Computed values

At the HSE06 level, the (010) surface of SrSnS2 (space group Pmn21) (11.8 Å film) shows an EA of 1.97 eV. According to optB88-vdW, a (0001) slab of La2Pd6P (space group R-3m, no. 166) (22.6 Å film) has a work function of 4.39 eV. According to HISS, neutral antisite Ni on the Ag sublattice (Ni_Ag) in NiAgAl2 (space group P4/mmm, no. 123) (32-atom cell) has an average DOS within approximately ±0.4 eV of the Fermi level of 0.211 states/eV per atom. At the CAM-B3LYP level, neutral interstitial F (F_i) in RbBeCl3 (space group Cmc2_1, no. 36) (30-atom cell) (remark: doubtful) shows a theoretical largest Eg near the Fermi energy of 5.373 eV.